Q: What does rev-vdW-DF2 give for H atom transfer from adsorbed CH₃CH₂CH₂ to the Al-terminated θ-CuAl₂(001) surface, leaving CH₃CHCH₂*?
A: The C–H distance in the transition state, breaking bond is 1.96 Å, the magnitude of the TS imaginary frequency with the slab atoms held fixed is 218 1/cm, the net adsorbate charge at the transition state from Bader analysis is -0.86 e and the zero-point vibrational energy correction to the forward reaction barrier is -0.17 eV.

Task: estimate the G0W0 from r²SCAN + r²SCAN relaxation energies result for an arsenic interstitial (Asᵢ) in ordered In₀.₁₂₅Al₀.₈₇₅N in #8 (ordered phase of the alloy) (remark: a lower state may be missing; the guest may have taken a host atom's site; an unsure finite-size correction; the host's gap may be too narrow; not converged with the cell's size; not checked against measurements).
Answer: (5+/3+) charge transition level above the VBM 1.36 eV

Task: estimate the PBEsol ΔSCF on r²SCAN+rVV10 geometries result for a C atom (bonded to H, C and N; one of 2 alike) of intact adsorbed 1,3-dimethylimidazol-2-ylidene on chlorine-passivated Si(100)-2×1 surface with a single Cl on every dimer atom (at a coverage of 0.85/nm²) (remark: a bond of the surface opens; less sure, as electrons probably drifted into a level that the hole pulls down).
Answer: EB(C 1s) (adsorbate-free surface E_vac = 0, calibrated to one experimental line) 291.77 eV

Q: What does HSE06//r²SCAN+rVV10 give for the reaction HBr(g) → Br(surface) + 1/2 H2(g) on initially bare Si0.5Ge0.5(100), with buckled dimers (p(2×2)), after adsorbing 3.3 Br per nm² (A = 1.23 nm² per surface cell) (remark: r2SCAN+rVV10 missed its lab check on metals; one random arrangement of the alloy)?
A: The ΔEr averaged over coverage from 0 to this value is -1.52 eV.

Q: What does a collision-limit estimate on ωB97M(2)//PBE0-D3(BJ) give for the gas-phase reaction CuCp(CNMe) → CuCp + CNMe (CNMe: methyl isocyanide) (remark: not checked against measurements)?
A: The log10 of an upper bound on the high-pressure rate constant in s⁻¹ at 200 °C is -9.9, the log10 of an upper bound on the high-pressure rate constant in s⁻¹ at 300 °C is -5.2 and the log10 of an upper bound on the high-pressure rate constant in s⁻¹ at 400 °C is -1.9.

Task: estimate the rev-vdW-DF2 result for CH2CHCHCH adsorbed on Si-terminated hexagonal MoSi2(10-11).
Answer: q_Bader(ads) -1.98 e, ΔWF on adsorption, 1.07 nm² per adsorbate -0.56 eV and highest harmonic vibrational frequency of the adsorbate 3012 1/cm

Task: estimate the ωB97M-V//r²SCAN+rVV10 result for the reaction O-H* + Ru(EtCp)2 → O-Ru(EtCp)* + EtCpH (Ru(EtCp)2 = bis(ethylcyclopentadienyl)ruthenium) at a full inhibitor layer of ethanol (bound by EtOH + OH* → C2H5O* + H2O; 5.9 per nm²), less one molecule per cell, on OH-terminated amorphous HfO₂ (6.7 OH nm⁻²) (slab cell with a surface area of 1.19 nm²) (remark: not checked against measurements; an unconfirmed saddle; one patch of a glass that a learned potential made).
Answer: transition-state energy relative to the separated reactants 1.91 eV, energy barrier with respect to the adsorbed state 2.95 eV and transition-state energy difference between the inhibited and uninhibited surfaces (inhibited − uninhibited, each at its best site) 1.00 eV

Q: What does DFT (PBEsol) give for the (11-28) surface of Ru in P63/mmc (unreconstructed, vicinal to (0001)) (remark: not checked against measurements)?
A: The specific surface energy is 3.56 J m-2.

Task: estimate the HSE06 (partly with r²SCAN force constants) + T-matrix and Boltzmann transport result for a magnesium interstitial (Mgᵢ) in β-Si₃N₄ (defect charge +2, conc. 1E20 cm-3, w/o free-carrier scattering, directional avg.) (remark: the same calculation in r2SCAN missed its lab check on dopants that give free carriers; the defect's scattering is probably a little low; this method makes the pure crystal's conductivity far too high; rough, as an atom is too loosely held to be harmonic).
Answer: 300 K lattice thermal conductivity with phonon MFPs boundary-limited to 20 nm 22.0 W/(m K), 300 K lattice thermal conductivity with phonon MFPs boundary-limited to 100 nm 51.3 W/(m K) and 300 K lattice thermal conductivity with phonon MFPs boundary-limited to 1000 nm 100 W/(m K)

Q: What does PBEsol ΔSCF on r²SCAN+rVV10 geometries give for a surface Ti atom (bonded to 8 Si, and to Cl of the adsorbate; level with the adsorbate-free surface's top heavy atom) beside intact adsorbed HCl on bare C54-phase TiSi₂(001) (at a coverage of 0.64/nm²) (remark: its lab check passed, but had no case like this; the thin slab distorts; the surface is metastable, as it has a lower form; its calibration, in a metal, may not carry over; at best metastable, as a reacted form is lower)?
A: The Ti 2p3/2 XPS peak position on a Fermi-referenced binding-energy scale calibrated with one measured line is 453.85 eV.

Task: estimate the rev-vdW-DF2 result for the decomposition of adsorbed SiH₃N(C(CH₃)(NCH₃))(CH₃) to adsorbed SiH₂N(C(CH₃)(NCH₃))(CH₃) and an adsorbed hydrogen atom on the silicon-terminated (111) surface of NiSi₂ (remark: it probably has a faster way to split).
Answer: Si–H distance in the transition state, breaking bond 1.66 Å, magnitude of the TS imaginary frequency with the slab atoms held fixed 189 1/cm, net adsorbate charge at the transition state from Bader analysis -0.43 e and zero-point vibrational energy correction to the forward reaction barrier -0.09 eV

Q: What does harmonic transition-state theory on rev-vdW-DF2 give for the SiH₃I* → SiH₃* + I* step on the Si-terminated IrSi(011) slab (axes b < a < c) (remark: this method missed its lab check on barriers; the saddle has no imaginary mode on a rigid slab; it probably has a faster way to split; the saddle is mainly another motion than the bond's breaking)?
A: The log10 of the forward rate coefficient in s⁻¹ at 200 °C is 11.8, the log10 of the forward rate coefficient in s⁻¹ at 300 °C is 11.9, the log10 of the forward rate coefficient in s⁻¹ at 400 °C is 11.9, the log10 of the reverse rate coefficient in s⁻¹ per surface site at 300 °C, for unit coverages of the reacting species is -1.4 and the log10 of the reactive sticking probability at 300 °C is 0.0.

Q: What does r²SCAN-D4//ωB97X-D3(BJ) give for the gas-phase dissociative ionization e⁻ + HfEt(NMe2)2 → HfEt(NMe2) + NMe2⁺ + 2 e⁻ (remark: not checked against measurements; the spin-orbit correction may lower a closed shell slightly too much; a ground state's spin is unsure; the ion is taken intact, though it has a lower isomer)?
A: The thermochemical threshold Eth(0 K) is 12.53 eV.

Task: estimate the transition-state theory with Eckart tunneling on PW6B95-D3(BJ)//ωB97X-D3(BJ) result for the gas-phase abstraction Cu(acac)2 + CH3 → Cu(CH3C(O)CHC(CH2)O)(acac) + CH4 (acac: acetylacetonate) (remark: not checked against measurements).
Answer: log10 k at 100 °C (high-pressure limit, k in cm³ molecule⁻¹ s⁻¹) -16.0, log10 k at 200 °C (high-pressure limit, k in cm³ molecule⁻¹ s⁻¹) -15.4, log10 k at 300 °C (high-pressure limit, k in cm³ molecule⁻¹ s⁻¹) -14.9 and log10 k at 400 °C (high-pressure limit, k in cm³ molecule⁻¹ s⁻¹) -14.5

Q: What does ωB97M-V//r²SCAN+rVV10 with a CCSD(T) cluster correction give for the etch step (*O)3Si(OH) + HF(g) + H2O(g) → (*O)2SiF(OH) + *OH + H2O(g) (HF breaking the Si-O back bond, with H2O as the proton's relay) on amorphous SiO2 with 4.1 OH per nm² (at a site where one Si atom starts bonded to O at 1.59, O at 1.61, O at 1.64, O at 1.65 Å, 1.45 nm² cell) (remark: not checked against measurements; one patch of a glass that a learned potential made; one site of one small amorphous model; the surface is metastable, as it has a lower form)?
A: The ΔEco-ads of the two molecules prior to reaction (negative means binding) is -1.23 eV, the ΔE (separated reactants → separated products) is -1.08 eV and the energy of the adsorbed products relative to the separated reactants, before desorption is -1.80 eV.

Task: estimate the HSE06 hybrid DFT result for zinc-site lithium (Li_Zn) in InGaZnO₄ in #10 (cation-ordered structure, lowest-energy configuration for each charge state) (remark: not checked against measurements).
Answer: V_rel (q = -1, EF = VBM) -3.6 Å^3, relaxation volume for q = -1, EF at the CBM -7.3 Å^3, formation energy shift per percent of tensile biaxial (001) strain, q = -1, at EF = EV -55 meV/% and formation energy change per unit tensile strain under [100] uniaxial stress, q = -1, EF at the valence band maximum -12 meV/%

Task: estimate the harmonic transition-state theory on rev-vdW-DF2 result for the reaction Ru(C2H5)Cl(CO)3* + H* → RuCl(CO)3* + C2H6* on Al-terminated RuAl(100) (remark: this method missed its lab check on barriers; a much lower path may exist).
Answer: log10(kf/s⁻¹) at 200 °C, per site at unit coverages -4.6, log10(kf/s⁻¹) at 300 °C, per site at unit coverages -1.6, log10(kf/s⁻¹) at 400 °C, per site at unit coverages 0.5 and log10 of the reverse rate coefficient in s⁻¹ per surface site at 300 °C, for unit coverages of the reacting species -10.5

Q: What does rev-vdW-DF2 give for Al(CH₃)₂/Mo(321)?
A: The smallest bond length between Al of the adsorbate and Mo of the surface is 2.69 Å, the smallest bond length between C of the adsorbate and Mo of the surface is 2.26 Å, the d_max(Al-C) within the adsorbate is 2.32 Å and the d_max(C-H) within the adsorbate is 1.12 Å.

Q: What does r2SCAN meta-GGA give for a helium interstitial (Heᵢ) in Cu in #225 (alternative low-energy site, He coordinated by 6 Cu, 1.79 Å from the nearest ideal Cu position)?
A: The minimum He-Cu distance is 2.00 Å.

Task: estimate the PBEsol on r²SCAN+rVV10 geometries result for a free-standing (100) film of 6 cation layers cut from polar orthorhombic (Pca21) ZrO2 (polar axis c, 1×2 cell, bare, doped with 2 N for O and 1 O vacancy per 51 Å² cell, dopants in the middle layers) (remark: not checked against measurements; the doped film is only metastable).
Answer: dissolution energy of N from NH₃ with formation of H₂O 2.904 eV per N and magnitude of the doping-induced change in the vacuum-level step 0.13 eV

Q: What does CCSD(T)//ωB97X-D3(BJ) give for the fragmentation of gaseous AlCl(OH)₂ into AlCl(OH) and OH⁻ upon electron capture (remark: not checked against measurements)?
A: The thermochemical threshold Eth(0 K) is 3.74 eV.

Task: estimate the r²SCAN-D4//ωB97X-D3(BJ) result for the gas-phase dissociation GaF3(PMe3) → GaF3 + PMe3 (remark: not checked against measurements).
Answer: bond strength (BDE, 0 K) 1.78 eV

Q: What does r²SCAN + SOC give for Hf₃Ni₂Si₃ in #63 (structure optimized with r2SCAN, axes chosen so that c > b > a)?
A: The ballistic conductance per unit area across the (111) plane is 0.344 ×10¹⁵ S/m².

Q: What does PBEsol on rescaled r²SCAN geometries give for decohesion at a (111) layer of platinum atoms substituting for aluminum in Al in #225 (Pt coverage 3.63 atoms nm⁻² or 1 per 4 primitive 1×1 cells, no net cell charge, cleavage through a 2.30 Å interlayer gap) (remark: not checked against measurements)?
A: The change in rigid work of separation per Pt atom relative to the pure crystal is 0.30 eV, the peak cohesive stress in unrelaxed cleavage, approximated by the stress at r2SCAN's peak-stress opening is 14.0 GPa and the relative change in maximum cleavage stress with respect to the pristine crystal, estimated at the separation where the r²SCAN traction peaks is 15.3 %.

Q: What does r2SCAN meta-GGA give for GaN (wurtzite), Sc content 16.7% of cation sites (uniform switching path through layered-hexagonal, (0001) film, ε_biax = +2%, one quasirandom Ga₄₀Sc₈N₄₈ cell) (remark: the same calculation in r2SCAN+rVV10 missed its lab check; real films switch at far lower fields)?
A: The intrinsic coercive field for forward switching, from the steepest slope of the energy path is 28.4 MV/cm and the intrinsic coercive field from the maximum slope of the switching path, backward is 28.6 MV/cm.

Task: estimate the HSE06 hybrid DFT result for O₂-for-Se substitution in a suspended 2H-WSe₂ monolayer (remark: such sites, shapes and spins missed their lab check).
Answer: net spin magnetic moment (q = 0) 0.0 Bohr magnetons and net spin magnetic moment (q = -1) 1 Bohr magnetons

Q: What does rev-vdW-DF2 give for CCHCC* dissociation into CCHC* and C* on Ir(211) (remark: this method missed its lab check)?
A: The energy barrier for the surface reaction from the adsorbed initial state is 1.52 eV.

Q: What does B3LYP-D4/C-PCM give for the second transition state in the aqueous cleavage of the Si-O bond of Si(OH)3-OGa(OH)2(H2O) (a cluster model of a silicate of Ga) by HF2⁻ (3 further explicit waters, etchant at 1 mol/L, associative path; at this point: 2 H transfers)?
A: The r(Si–O_leaving) is 1.734 Å and the imaginary frequency (absolute value) is 705 1/cm.

Task: estimate the rev-vdW-DF2 result for scission of surface-bound CHC into surface-bound CH and a carbon adatom on the Co/Si termination of CoSi(100) (remark: not checked against measurements; the surface itself rearranges).
Answer: reaction energy for separately adsorbed reactants and products 0.55 eV

Q: What does rev-vdW-DF2 give for Ti(NH)Br₄ adsorbed on the N/Ti termination of TiN(100)?
A: The q_Bader(ads) is -1.32 e, the ΔWF on adsorption, 1.07 nm² per adsorbate is 2.16 eV and the highest harmonic vibrational frequency of the adsorbate is 3418 1/cm.

Q: What does ωB97M-V//ωB97X-D3(BJ) give for the gas-phase dissociative electron attachment e⁻ + SiMeI3 → SiI3⁻ + CH3 (remark: not checked against measurements)?
A: The thermochemical threshold Eth(0 K) is 0.35 eV.

Q: What does r²SCAN-D4/SMD//B3LYP-D4 give for the aqueous oxidation of the Si-Si bond of SiH2-SiH2 in the ring SiH2(SiH2)3 (a cluster model of amorphous silicon) by peracetic acid (explicit solvation by 3 further H2O, 1 mol/L etchant, a pathway other than the lowest identified, oxidation proceeding in one step) (remark: this method missed its lab check)?
A: The largest free energy barrier at 25 °C measured from the reactants or any preceding minimum is 56.9 kJ/mol.